WMn$_{2}$Ga (space group Fm$\bar{3}$m), (110) face, 6.2 Å film / GGA-PBEsol / density of states N(E) averaged over approximately E$_{F}$ ± 0.2 eV 0.862 states/eV per atom / spin polarization ratio near the Fermi energy -21.14 % / largest on-site spin moment 2.101 Bohr magnetons
W$_{3}$GaAl$_{3}$Ge$_{2}$ (space group C2) / r2SCAN+SOC / density of states N(E) averaged over approximately E$_{F}$ ± 0.2 eV 0.296 states/eV per atom
LaRhNiP2 (space group P4/nmm), (100) surface, 12.2 Å film / r2SCAN+rVV10 / density of states N(E) averaged over approximately E$_{F}$ ± 0.2 eV 0.373 states/eV per atom
Mg$_{3}$PtPd, (001) surface slab, about 9 Å thick ({110} on the underlying tetragonal axes), with Zn for the outermost Mg / r²SCAN / density of states N(E) averaged over approximately E$_{F}$ ± 0.2 eV 0.380 states/eV per atom